Simulation summary

* amorphous Ga-Zn oxide (Ga:Zn = 5:1), Ga atom (bonded to 4 O; to 5 O without the defect; 1.93 Å from the defect) at an O vacancy (charge +2; the missing O was bonded to 3 Ga; nearest metals Ga at 1.8 Å, Ga at 1.9 Å, Ga at 2.6 Å, Ga at 3.2 Å and Ga at 3.3 Å): HSE06 on r2SCAN geometries (remark: such values missed their lab check; a learned potential made the glass; includes a lasting rearrangement of the glass) ⁷¹Ga quadrupolar coupling constant C_Q 18.1 MHz
* amorphous InGaZnO_x (In/Ga/Zn molar ratio 1/3/2), Ga atom (bonded to 4 O; 3.94 Å from the defect) at an O vacancy holding one H (charge +1; as H on metal; the missing O was bonded to 2 In and 1 Ga; nearest metals In at 1.9 Å, In at 2.1 Å, Ga at 2.8 Å, Zn at 3.3 Å and Ga at 3.4 Å): r2SCAN meta-GGA (remark: such values missed their lab check; a learned potential made the glass) ⁷¹Ga quadrupolar coupling constant C_Q 16.7 MHz, electric field gradient asymmetry parameter 0.81